At the GGA-PBEsol level, a neutral vacancy on the hafnium sublattice (V<sub>Hf</sub>) in a sheet of ZrHf<sub>2</sub>S<sub>4</sub>Te<sub>2</sub> (36-site supercell, all Δμ = 0 relative to the elemental phases) shows a formation energy E<sub>f</sub> of 5.9 eV. According to MACE-MPA-0 (machine-learned potential), GeSi<sub>3</sub>C<sub>3</sub>Sn [Pmm2, #25] has an arithmetic mean of the Voigt and Reuss shear moduli of 61.06 GPa, a Young's modulus E in the Hill approximation of 159.4 GPa, a Poisson's ratio from the Hill-averaged bulk and shear moduli of 0.305, a Vickers hardness (empirical model) of 9.219 GPa, a longitudinal sound speed in the polycrystalline material of 6.902 km s⁻¹ and a speed of sound (shear waves, polycrystal) of 3.655 km s⁻¹. At the PBE0 level, Al<sub>2</sub>ZnO<sub>4</sub> spinel shows a computed electronic band gap of 6.7 eV. At the GGA-PBE level, the (11-20) facet of TiBeCTe [R3m, #160] (slab thickness = 5.0 Å) (remark: doubtful: the cells may differ in a second way, such as a distortion that only some of them made, so their differences needn't come from the stated change) shows an ionisation energy of 4.2 eV. According to r²SCAN, the (110) surface of CsRbCl2 [P4/mmm] (13.5 Å film) has an ionisation energy of 6.0 eV. According to GGA-PBEsol, a neutral As vacancy (site 2 of 2) in In5PAs2Sb2 [Cm] (30-atom cell) has a computed highest occupied to lowest unoccupied eigenvalue gap of 0.000 eV. At the r²SCAN level, a carbon atom occupying a phosphorus lattice site (C<sub>P</sub>) (next to 4 Mo and 2 W) in MoWTaP<sub>3</sub> [Amm2, #38] (6.67% C doping) shows a D(E) averaged from about 0.4 eV below to about 0.4 eV above E<sub>F</sub> of 0.390 states/eV per atom. At the GGA-PBE level, the (0001) surface of SrCd2As2 [P-3m1] (14.7 Å film) shows an ionisation energy of 4.2 eV.